DFT results

Y4Rh in I-42d, Pd_Rh defect, 1/6 substitution by r²SCAN (remark: doubtful) -> substitution energy 0.43 eV
Pt3Pd3Ge2Si in P3 by OFR2 -> density of states within about 0.4 eV of the Fermi level 0.208 states/eV per atom
KYGeS4 in P21, Vac_K^{0} defect, 28-atom cell, chemical potentials of the pure elements by GGA-PBEsol -> defect formation energy 3.86 eV
Ca2RhPd in Fm-3m, Vac_Ca^{0} defect, supercell size: 32 atoms by r²SCAN -> density of states within about 0.4 eV of the Fermi level 0.393 states/eV per atom
Sn2SiGe3 in I-4m2 by r²SCAN -> energy of formation 0.07 eV per atom
(100)-oriented TiAgIn surface in C2/m, 7.1 Å thick film by HSE12 (remark: doubtful) -> work function 4.14 eV
(10-10)-oriented ScNiSn surface in P-62m, 6.2 Å thick film by HSE06 (remark: doubtful: it includes the strain energy of another functional's geometry) -> surface energy 1.58 J/m²
Sr2Pt4CuAl3 in P-4m2, Ni_Cu defect, 1/4 substitution by HSE06 -> density of states within about 0.4 eV of the Fermi level 0.382 states/eV per atom
Ti2Rh3Cu in P-3m1 by GGA-PBEsol -> energy of formation -0.67 eV per atom
Cs2InCrI6 in Fm-3m, Vac_In^{0} defect, supercell size: 40 atoms by PBEsol+DMFT (remark: not the ground state) -> largest lasting moment of a d shell in the paramagnet 4.008 μB, largest instantaneous moment of a d shell 4.137 μB
SrCaPb4Sn2Te8 in I4/mmm by HSE06 -> calculated band gap 1.15 eV
Be6CdHgS8 in F-43m by HSE06 -> energy of mixing from Be3HgS4 and Be3CdS4 in the P-43m structure -0.021 meV/atom
Co2Pt3Cu7 in Cmmm by MACE-MPA-0 (machine-learned potential) -> energy of formation -0.03 eV per atom
D03 Fe3Si, Bi_Fe defect (next to 8 Fe), 1/24 substitution by GGA-PBEsol -> density of states within about 0.4 eV of the Fermi level 0.897 states/eV per atom, spin polarisation near the Fermi level 27.27 %, net spin moment of the cell 31.59 μB, largest spin moment on one atom 2.564 μB
Sr3SiO5 in P4/ncc, H_O defect (5-fold site), 1/20 substitution by r²SCAN -> substitution energy 6.49 eV
Fe2Co5Ni5 in C2/m by vdW-DF-cx -> density of states within about 0.4 eV of the Fermi level 1.084 states/eV per atom, spin polarisation near the Fermi level -57.79 %, largest spin moment on one atom 2.713 μB
Pt7Ag5 in Pmm2 by r²SCAN -> density of states within about 0.4 eV of the Fermi level 0.687 states/eV per atom
α-Cs3Sb2Cl9 in P-3m1, Cd_Sb defect, 25% Cd doping by r²SCAN -> lattice constant a 7.527 Å, lattice constant c 9.278 Å, mean distance from the doped site to its 6 nearest neighbours 2.671 Å, change in volume per atom -3.027 %
Ag3VF8 in C222, Va_Ag^{0} defect (2-fold site), 36-atom cell, chemical potentials of the pure elements by r²SCAN -> defect formation energy 1.02 eV
Hf5AgSn3 in P63/mcm by GGA-PBEsol -> density of states within about 0.4 eV of the Fermi level 0.683 states/eV per atom
(101)-oriented FeCu2Al4 surface in I4/mmm, 3.8 Å thick film by r²SCAN -> mean distance to the nearest neighbour 2.438 Å, distance between the film's outermost nuclei 2.616 Å, shortest distance between two atoms 2.420 Å
(10-10)-oriented Zr6VGa2 surface in P-62m, 19.6 Å thick film by GGA-PBEsol -> surface energy 1.81 J/m²
Ga2Al2PAs3 in Pmm2 by GAM -> calculated widest gap near the Fermi level 1.431 eV, calculated gap between filled and empty levels 1.431 eV
(110)-oriented TaNb4Mo5 surface in P4/mmm, 9.0 Å thick film by HSE06 (remark: doubtful: it includes the strain energy of another functional's geometry) -> surface energy 2.87 J/m²
Fr2LaAgBr6 in Fm-3m, Se_Br defect, 1/18 substitution by r²SCAN -> lattice constant a 11.50 Å, mean distance from the doped site to its 2 nearest neighbours 2.693 Å, change in volume per atom -1.216 %
(100)-oriented CdZn4Te5 surface in I-4, 19.4 Å thick film by r²SCAN -> electron affinity 3.94 eV
Ba3LaMg10Si6 in I4mm by r²SCAN -> energy of formation -0.33 eV per atom
ScAgTe2 in P-3m1 by GGA-PBEsol -> bulk modulus 63 GPa
(110)-oriented HfZr2Ag surface in P4/mmm, 6.7 Å thick film by LDA -> calculated band gap 0.00 eV
Sc2Pt2In in P4/mbm by PET-OMat-S (machine-learned potential) -> elastic constant C44 44.89 GPa, Poisson's ratio (Hill average) 0.344, longitudinal speed of sound in a polycrystal 4.009 km/s, transverse speed of sound in a polycrystal 1.956 km/s, elastic Debye temperature 243.2 K
Pt2PdTe4Se2 in Cm by r2SCAN+D3(BJ) -> energy of formation -0.39 eV per atom
(100)-oriented HfTiNiSi2 surface in I-4m2, 3.8 Å thick film by r²SCAN -> mean distance to the nearest neighbour 2.419 Å, distance between the film's outermost nuclei 3.361 Å, shortest distance between two atoms 2.273 Å